Calculated properties

1. near-interface V_O, SiO<sub>2</sub> on Si-strained Si<sub>0.75</sub>Ge<sub>0.25</sub>(001), 0.9 Å into the Si0.75Ge0.25 from interface 1, total charge +1, reaction: Si-H-Si → Si-Si + H on a nearby anion: r2SCAN + harmonic transition-state theory (remark: one path at one site in one model; only H's modes are counted; no tunnelling; not checked against measurements) hydrogen/deuterium rate ratio of the forward reaction at 125 °C 1.7, hydrogen/deuterium rate ratio of the forward reaction at 400 °C 1.5, reverse H/D kinetic isotope effect at 125 °C 5.5, reverse H/D kinetic isotope effect at 400 °C 2.8
2. O vacancy close to the interface between SiO<sub>2</sub> and 4H-SiC(11-20), 0.0 Å into the amorphous SiO2 from interface 1, total charge 0, reaction: Si-Si + H2 → Si-H + H-Si: r2SCAN + harmonic transition-state theory (remark: one path at one site in one model; may include a change elsewhere in the stack; the reactants have a lower arrangement; only H's modes are counted; no tunnelling; not checked against measurements) hydrogen/deuterium rate ratio of the forward reaction at 125 °C 2.1, hydrogen/deuterium rate ratio of the forward reaction at 400 °C 2.1
3. •N≡Ga3 center near the SiO<sub>2</sub> interface with polar GaN surfaces, 0.8 Å into the GaN from interface 2, the N face, (000-1), of GaN against SiO2, total charge 0, reaction: N-H → bare N + H on a nearby anion: r2SCAN + harmonic transition-state theory (remark: one path at one site in one model; only H's modes are counted, with one too many at the saddle; no tunnelling; not checked against measurements) hydrogen/deuterium rate ratio of the forward reaction at 125 °C 2.8, hydrogen/deuterium rate ratio of the forward reaction at 400 °C 1.7
4. trivalent Ge center back-bonded to two Ge atoms and one O atom near the Ge(001)/GeO<sub>2</sub> interface, 0.9 Å into the Ge from interface 1, total charge 0, reaction: Ge-H + H′2 → Ge-H′ + HH′: r2SCAN + harmonic transition-state theory (remark: one path at one site in one model; an end point may not be fully relaxed; more than one step, with one saddle converged; only H's modes are counted; no tunnelling; not checked against measurements) hydrogen/deuterium rate ratio of the forward reaction at 125 °C 2.8, hydrogen/deuterium rate ratio of the forward reaction at 400 °C 2.4
5. regular O atom near the a-SiO<sub>2</sub>/a-InGaZnO<sub>4</sub> interface, 2.2 Å into the amorphous InGaZnO4 from interface 1, total charge +1, reaction: O-H → H on another O, sought towards the channel's middle: r2SCAN + harmonic transition-state theory (remark: one path at one site in one model; only H's modes are counted; no tunnelling; not checked against measurements) hydrogen/deuterium rate ratio of the forward reaction at 125 °C 3.8, hydrogen/deuterium rate ratio of the forward reaction at 400 °C 2.4
6. a regular O atom near the interface of amorphous HfO2 on amorphous In3GaZn2O8, 4.0 Å into the amorphous In3GaZn2O8 from interface 1, total charge +1, reaction: O-H → H on another O, sought towards the channel's middle: r2SCAN + harmonic transition-state theory (remark: one path at one site in one model; only H's modes are counted, with one too many at the saddle; no tunnelling; not checked against measurements) hydrogen/deuterium rate ratio of the forward reaction at 125 °C 2.0, hydrogen/deuterium rate ratio of the forward reaction at 400 °C 1.5
7. O vacancy near the interface in HfO<sub>2</sub>/SiO<sub>2</sub>/Si(110), 0.5 Å into the amorphous SiO2 from interface 1, the upper (110) face of Si against SiO2, total charge 0, reaction: Si-Si + H2 → Si-H + H-Si: r2SCAN + harmonic transition-state theory (remark: one path at one site in one model; only H's modes are counted; no tunnelling; not checked against measurements) hydrogen/deuterium rate ratio of the forward reaction at 125 °C 2.6, hydrogen/deuterium rate ratio of the forward reaction at 400 °C 2.2, reverse H/D kinetic isotope effect at 125 °C 2.7, reverse H/D kinetic isotope effect at 400 °C 2.0
8. defect-free In–O bond near the amorphous Al<sub>2</sub>O<sub>3</sub>/bixbyite In<sub>2</sub>O<sub>3</sub>(001) heterointerface, 0.6 Å into the bixbyite In2O3 from interface 2, total charge 0, reaction: In-O + H2 → In-H + H-O: r2SCAN + harmonic transition-state theory (remark: one path at one site in one model; only H's modes are counted; no tunnelling; not checked against measurements) hydrogen/deuterium rate ratio of the forward reaction at 125 °C 2.2, hydrogen/deuterium rate ratio of the forward reaction at 400 °C 2.1
9. a regular O atom near the interface of amorphous Al2O3 on β-Ga2O3(-201), 5.0 Å into the amorphous Al2O3 from interface 1, total charge +1, reaction: O-H → H on another O, sought towards the channel's middle: r2SCAN + harmonic transition-state theory (remark: one path at one site in one model; only H's modes are counted; no tunnelling; not checked against measurements) hydrogen/deuterium rate ratio of the forward reaction at 125 °C 3.6, hydrogen/deuterium rate ratio of the forward reaction at 400 °C 2.3
10. •N≡Ga3 center near the Si<sub>3</sub>N<sub>4</sub> interface with polar GaN surfaces, 0.8 Å into the GaN from interface 2, the N face, (000-1), of GaN against Si3N4, total charge 0, reaction: N• + H2 → N-H + H: r2SCAN + harmonic transition-state theory (remark: one path at one site in one model; the released atom ends up bonded, not free; the start is hardly a minimum; the reactants have a lower arrangement; only H's modes are counted, with one too many at the saddle; no tunnelling; not checked against measurements) hydrogen/deuterium rate ratio of the forward reaction at 125 °C 1.2, hydrogen/deuterium rate ratio of the forward reaction at 400 °C 1.1
11. regular O atom near the a-HfO<sub>2</sub>/a-In<sub>2</sub>O<sub>3</sub> interface, 6.5 Å into the amorphous In2O3 from interface 1, total charge +1, reaction: O-H → H on another O, sought towards the channel's middle: r2SCAN + harmonic transition-state theory (remark: one path at one site in one model; may include a change elsewhere in the stack; the reactants have a lower arrangement; only H's modes are counted; no tunnelling; not checked against measurements) hydrogen/deuterium rate ratio of the forward reaction at 125 °C 3.8, hydrogen/deuterium rate ratio of the forward reaction at 400 °C 2.4
12. an O vacancy near the interface of amorphous ZrO2 on amorphous Al2O3, 0.1 Å into the amorphous Al2O3 from interface 1, total charge +1, reaction: H in the O vacancy → the vacancy + H on a nearby anion: r2SCAN + harmonic transition-state theory (remark: one path at one site in one model; an end point may not be fully relaxed; the reactants have a lower arrangement; only H's modes are counted; no tunnelling; not checked against measurements) hydrogen/deuterium rate ratio of the forward reaction at 125 °C 1.8, hydrogen/deuterium rate ratio of the forward reaction at 400 °C 1.6
13. V_O near the a-HfO<sub>2</sub>/a-InGa<sub>3</sub>Zn<sub>2</sub>O<sub>8</sub> interface, 6.3 Å into the amorphous InGa3Zn2O8 from interface 2, total charge +1, reaction: H in the O vacancy → the vacancy + H on a nearby anion: r2SCAN + harmonic transition-state theory (remark: one path at one site in one model; only H's modes are counted; no tunnelling; not checked against measurements) hydrogen/deuterium rate ratio of the forward reaction at 125 °C 1.9, hydrogen/deuterium rate ratio of the forward reaction at 400 °C 1.6, reverse H/D kinetic isotope effect at 125 °C 4.6, reverse H/D kinetic isotope effect at 400 °C 2.5
14. a regular Zn-O bond near the interface of amorphous Al2O3 on amorphous InGa3Zn2O8, 0.5 Å into the amorphous InGa3Zn2O8 from interface 2, total charge 0, reaction: among the atoms of Zn-O + H2O, a step that breaks O-Al, Al-O and O-H and forms In-O, O-Al and O-H: r2SCAN + harmonic transition-state theory (remark: one path at one site in one model; a more direct path may be much lower; only H's modes are counted, with one too many at the saddle; no tunnelling; not checked against measurements) hydrogen/deuterium rate ratio of the forward reaction at 125 °C 2.1, hydrogen/deuterium rate ratio of the forward reaction at 400 °C 1.5, reverse H/D kinetic isotope effect at 125 °C 2.3, reverse H/D kinetic isotope effect at 400 °C 1.6
15. V_O near the a-HfO<sub>2</sub>/a-Al<sub>2</sub>O<sub>3</sub> interface, 5.0 Å into the amorphous Al2O3 from interface 1, total charge +1, reaction: H in the O vacancy → the vacancy + H on a nearby anion: r2SCAN + harmonic transition-state theory (remark: one path at one site in one model; only H's modes are counted, with one too many at the saddle; no tunnelling; not checked against measurements) hydrogen/deuterium rate ratio of the forward reaction at 125 °C 0.9, hydrogen/deuterium rate ratio of the forward reaction at 400 °C 1.0
16. O vacancy near the interface between amorphous HfO<sub>2</sub> and monolayer WS<sub>2</sub>, HfO<sub>2</sub> on top, 1.1 Å into the amorphous HfO2 from interface 1, total charge +1, reaction: H in the O vacancy → the vacancy + H on a nearby anion: r2SCAN+rVV10 + harmonic transition-state theory (remark: one path at one site in one model; a lower spin state wasn't relaxed; only H's modes are counted; no tunnelling; not checked against measurements) hydrogen/deuterium rate ratio of the forward reaction at 125 °C 1.1, hydrogen/deuterium rate ratio of the forward reaction at 400 °C 1.2, reverse H/D kinetic isotope effect at 125 °C 2.9, reverse H/D kinetic isotope effect at 400 °C 2.1